First-principles data

α-Ti
functional: rev-vdW-DF2
density of states within about 0.4 eV of the Fermi level: 1.287 states/eV per atom

MgTe (space group Fm-3m)
functional: PBEsol
mean electronic relative permittivity: 9.108
mean lattice thermal conductivity at 300 K: 5.467 W/(m K)
mean lattice thermal conductivity at 300 K with a single isotope of each element: 5.577 W/(m K)
long-wavelength refractive index (mean over directions): 3.018
birefringence (extraordinary less ordinary index): 0.000